Simulation summary

HSE06-D3(BJ) on r2SCAN+rVV10 geometries predicts that a bilayer of SnSSe (S-Sn-Se from the bottom) midway between AbC AcB and AbC BaC stacking (sites lettered from the bottom, anions in capitals) (remark: not checked against measurements) has a potential step (top vacuum minus bottom vacuum) of 605.6 mV.
HSE06-D3(BJ) on r2SCAN+rVV10 geometries predicts that a parallel bilayer of MgCl2 on PtS2 midway between AbC AbC and AbC BcA stacking (sites lettered from the bottom, anions in capitals, strained to a common lattice) (remark: not checked against measurements) has a potential step (top vacuum minus bottom vacuum) of 110.6 mV.
HSE06-D3(BJ) on r2SCAN+rVV10 geometries predicts that a bilayer of GaSe-type Ga2SeTe (Te-Ga-Ga-Se from the bottom) on ZrSe2 in AbC CaaC stacking (site order bottom to top, uppercase = anion, coherently strained layers) (remark: not checked against measurements) has a potential step (top vacuum minus bottom vacuum) of -203.0 mV.
optB86b-vdW gives a bilayer of GaSe-type Ga2SeTe (Te-Ga-Ga-Se from the bottom) on SnSe2 in AbC BaaB stacking (site order bottom to top, uppercase = anion, coherently strained layers) (remark: not checked against measurements; rough, as the gap is nearly or fully closed) a potential step (top vacuum minus bottom vacuum) of 81.0 mV, a rigid-layer shear mode frequency of 13.3 cm⁻¹ and a LB mode frequency (rigid-layer approximation) of 24.1 cm⁻¹.
rev-vdW-DF2 gives a bilayer of GaSe-type GaInSe2 (Se-Ga-In-Se from the bottom) in AbbA AbbA stacking (sites lettered from the bottom, anions in capitals) (remark: not checked against measurements) a potential step (top vacuum minus bottom vacuum) of -332.0 mV.
rev-vdW-DF2 predicts that a bilayer of HfSSe (S-Hf-Se from the bottom) in AbC CaB stacking (sites labeled bottom to top, uppercase for anions and lowercase for cations) (remark: not checked against measurements) has a potential step (top vacuum minus bottom vacuum) of -59.9 mV.
HSE06-D3(BJ) on r2SCAN+rVV10 geometries predicts that an antiparallel MgI₂ homobilayer with the stacking sequence AbC AcB (sites labeled bottom to top, uppercase for anions and lowercase for cations) (remark: not checked against measurements) has a potential step (top vacuum minus bottom vacuum) of 4.7 mV.
HSE06-D3(BJ) on r2SCAN+rVV10 geometries gives a bilayer of BP on WSSe in AbA Ca stacking (sites lettered from the bottom, anions upper case, WSSe as Se-W-S from the bottom) (site order bottom to top, uppercase = anion, coherently strained layers) (remark: not checked against measurements) a potential step (top vacuum minus bottom vacuum) of -643.0 mV.
HSE06-D3(BJ) on r2SCAN+rVV10 geometries predicts that a bilayer of GaSe-type GaInSe2 (Se-Ga-In-Se from the bottom) on ZrSe2 in AbC BccB stacking (site order bottom to top, uppercase = anion, coherently strained layers) (remark: not checked against measurements) has a potential step (top vacuum minus bottom vacuum) of -295.4 mV.
rev-vdW-DF2 predicts that SnSSe(S-Sn-Se)/GaSe in AbbA AcB stacking, SnSSe on top and its atoms listed from the bottom (site order bottom to top, uppercase = anion, coherently strained layers) (remark: not checked against measurements) has a potential step (top vacuum minus bottom vacuum) of 277.8 mV.
rev-vdW-DF2 gives an antiparallel bilayer of GaSe-type AlSe on GaSe in AbbA AccA stacking (sites lettered from the bottom, anions in capitals, strained to a common lattice) (remark: not checked against measurements) a potential step (top vacuum minus bottom vacuum) of 16.0 mV.
HSE06-D3(BJ) on r2SCAN+rVV10 geometries gives a bilayer of H-MoSTe (S-Mo-Te from the bottom) in AbA AbA stacking (sites labeled bottom to top, uppercase for anions and lowercase for cations) (remark: not checked against measurements; rough, as the gap is nearly or fully closed) a potential step (top vacuum minus bottom vacuum) of 3027.6 mV.
optB86b-vdW gives a two-layer ZrSSe on ZrS₂ heterostructure in the AbC BaC stacking, with Se-Zr-S sequence from the bottom in the top layer (site order bottom to top, uppercase = anion, coherently strained layers) (remark: not checked against measurements) a potential step (top vacuum minus bottom vacuum) of -52.7 mV, a rigid-layer shear mode frequency of 15.5 cm⁻¹ and a LB mode frequency (rigid-layer approximation) of 36.6 cm⁻¹.
optB86b-vdW gives a bilayer of GaSe-type Ga2SSe (Se-Ga-Ga-S from the bottom) on ZrS2 in AbC CaaC stacking (site order bottom to top, uppercase = anion, coherently strained layers) (remark: not checked against measurements) a potential step (top vacuum minus bottom vacuum) of -76.6 mV.
rev-vdW-DF2 gives AbBcA BaCcB-stacked bilayer In₂Te₃ (α-In₂Se₃ structure) with the tetrahedral sides facing outward (sites labeled bottom to top, uppercase for anions and lowercase for cations) (remark: not checked against measurements; a layer's own planes slip at some shifts, so it may keep its form only by symmetry) a potential step (top vacuum minus bottom vacuum) of 64.8 mV, a rigid-layer shear mode frequency of 12.3 cm⁻¹, a LB mode frequency (rigid-layer approximation) of 19.4 cm⁻¹ and a change in average atomic-site electrostatic potential from the bottom layer to the top layer of 66.8 mV.
HSE06-D3(BJ) on r2SCAN+rVV10 geometries gives a bilayer of WSiGeN4 (N-Ge-N-W-N-Si-N from the bottom) on WSi2N4 in AbBcBbA BaAcAaB stacking (site order bottom to top, uppercase = anion, coherently strained layers) (remark: not checked against measurements) a potential step (top vacuum minus bottom vacuum) of 630.5 mV.
HSE06-D3(BJ) on r2SCAN+rVV10 geometries gives a two-layer SnSSe on ZrS₂ heterostructure in the AbC CaB stacking, with S-Sn-Se sequence from the bottom in the top layer (site order bottom to top, uppercase = anion, coherently strained layers) (remark: not checked against measurements) a potential step (top vacuum minus bottom vacuum) of 391.7 mV.
HSE06-D3(BJ) on r2SCAN+rVV10 geometries predicts that a 6-layer stack of MoS2 in AbA CaC AbA BcB AbA BcB stacking (sites lettered from the bottom, anions in capitals) (remark: not checked against measurements) has a potential step (top vacuum minus bottom vacuum) of -51.6 mV and a 2D sheet polarization normal to the plane (positive toward the top) of -0.457 pC/m.
rev-vdW-DF2 predicts that AbBcA BaCcB-stacked bilayer Al₂Se₃ (α-In₂Se₃ structure) with the tetrahedral sides facing outward (sites labeled bottom to top, uppercase for anions and lowercase for cations) (remark: not checked against measurements) has a potential step (top vacuum minus bottom vacuum) of 26.3 mV, a rigid-layer shear mode frequency of 13.8 cm⁻¹, a LB mode frequency (rigid-layer approximation) of 26.3 cm⁻¹ and a change in average atomic-site electrostatic potential from the bottom layer to the top layer of 23.2 mV.
optB86b-vdW predicts that a bilayer of BiTeI (Te-Bi-I from the bottom) in AbC CaB stacking (sites labeled bottom to top, uppercase for anions and lowercase for cations) (remark: not checked against measurements) has a potential step (top vacuum minus bottom vacuum) of -716.6 mV.
rev-vdW-DF2 predicts that a bilayer of GaSe-type Ga2SSe (S-Ga-Ga-Se from the bottom) in AbbA BccB stacking (sites lettered from the bottom, anions in capitals) (remark: not checked against measurements) has a potential step (top vacuum minus bottom vacuum) of 473.7 mV, a rigid-layer shear mode frequency of 14.8 cm⁻¹ and a LB mode frequency (rigid-layer approximation) of 26.9 cm⁻¹.
optB86b-vdW gives AbC/BcA-stacked PtSSe over PtSe₂ (Se, Pt and S planes from the bottom up) (site order bottom to top, uppercase = anion, coherently strained layers) (remark: not checked against measurements) a potential step (top vacuum minus bottom vacuum) of -702.6 mV, a rigid-layer shear mode frequency of 12.4 cm⁻¹ and a LB mode frequency (rigid-layer approximation) of 26.8 cm⁻¹.
optB86b-vdW predicts that a parallel bilayer of H-WTe2 on GaS in AbbA CaC stacking (site order bottom to top, uppercase = anion, coherently strained layers) (remark: not checked against measurements) has a potential step (top vacuum minus bottom vacuum) of 48.8 mV, a rigid-layer shear mode frequency of 16.3 cm⁻¹ and a LB mode frequency (rigid-layer approximation) of 26.3 cm⁻¹.
rev-vdW-DF2 predicts that a bilayer of GaSe-type Ga2SSe (S-Ga-Ga-Se from the bottom) on GaSe in AbbA AbbA stacking (site order bottom to top, uppercase = anion, coherently strained layers) (remark: not checked against measurements) has a potential step (top vacuum minus bottom vacuum) of 279.9 mV.